Simulation summary

potassium hexafluoroarsenate in R3̄ / DFT (r2SCAN) / electronic permittivity 2.01
Li3BiBr6 in R3 / hybrid DFT (HSE06) / computed band gap 4.23 eV
Y₃Sc₂Ge₃ in Cm / r²SCAN, from the Fermi surface / mean plasma frequency 1.50 eV
Hf(TeO₃)₂ in P3 / DFT (LDA) / formation energy -2.08 eV/atom
magnesium nickel hydride in Fddd / DFT (r2SCAN) / magnetic moment 0.00 μB/atom
Ni3Pd3Ge2As in P-62m / DFT (r2SCAN) / phonon-limited resistivity at 300 K along the best direction in r2SCAN 11.81 μΩ cm / ratio of the highest to the lowest resistivity by direction in r2SCAN 1.71 / phonon-limited resistivity at 77 K by Ziman's formula in r2SCAN 2.54 μΩ cm / rise of the phonon-limited resistivity with temperature at 300 K in r2SCAN 0.35 % per K / Drude lifetime of the electrons at 300 K in r2SCAN 24.0 fs / plasma energy in r2SCAN 3.85 eV
CdSb₂O₄ in C2/m / DD-r²SCANH with spin-orbit coupling / computed band gap 4.01 eV
ThSeS in Pnma / r²SCAN+rVV10 / density 8.03 g/cm³ / energy above competing phases -67 meV/atom / cohesive energy 6.29 eV/atom
BeAs2O6 in P-31m / DFT (r2SCAN) / magnetic moment 0.00 μB/atom
Hg₂Zn₂(SO₄)₃ in C2/c / hybrid DFT (HSE06) / computed least direct gap 4.50 eV
Sr4Ni4Ge in P3m1 / DFT (r2SCAN) / volume 27.8 Å³/atom
HfMoP in P6̄2m / DFT (r2SCAN) / width of the hyperbolic range of photon energy 0.00 eV / chroma C* 2 / lightness L* 77 / redness a* -2 / yellowness b* 0.00 / least plasma energy over polarisations 2.13 eV